Calculations on Cs2PtF4Cl2 (I4/mmm) with MGGAC yield a harmonic mean of the directional hole effective masses of 2.620 m0.

Calculations on KAcSnPbSe4 (I-4m2) with DFT-r2SCAN yield a harmonic mean of the directional hole effective masses of 0.121 m0.

With r2SCAN+D3(BJ), we obtain for ZnAt2 (P42/nmc) (remark: doubtful) a harmonic mean of the directional hole effective masses of 0.473 m0.

With DFT-r2SCAN, we obtain for Cs2ZnSnCl6 (Fm-3m) a harmonic mean of the directional hole effective masses of 0.629 m0.

With r2SCAN+D3(BJ)-ATM, we obtain for Y4Te3Se2S2 (C2) (remark: doubtful) a harmonic mean of the directional hole effective masses of 0.710 m0.

With SG4, we obtain for CsScO2 (R-3m) a harmonic mean of the directional hole effective masses of 0.978 m0.

Calculations on Ba3OTe2 (P-3m1) with DFT-PBEsol yield a harmonic mean of the directional hole effective masses of 0.406 m0.

With r2SCAN+D3(BJ), we obtain for Rb2P3N3 (Fmmm) (remark: doubtful) a harmonic mean of the directional hole effective masses of 0.428 m0.

Calculations on LuHTeSe (Pm) with r2SCAN+D3(BJ) yield a harmonic mean of the directional hole effective masses of 0.336 m0.

Calculations on Pb3STeSe (C2/m) with DFT-PBEsol (remark: doubtful: the gap is so narrow that the bands may be inverted) yield a harmonic mean of the directional hole effective masses of 0.093 m0.

Calculations on Ba4BiP3O10 (P1) with DFT-PBEsol (remark: doubtful) yield a harmonic mean of the directional hole effective masses of 4.464 m0.

Calculations on CuAg2VTe4 (P-42m) with DFT (LDA) yield a harmonic mean of the directional hole effective masses of 0.445 m0, a G_H of 13.52 GPa, a Hill-averaged Young's modulus of 35.21 GPa, a maximum zone-centre phonon frequency ω_max of the modelled cell of 276.9 cm^-1, a Voigt-Reuss-Hill Poisson ratio ν_VRH of 0.302 and a polycrystalline longitudinal elastic wave velocity v_l of 2.714 km/s.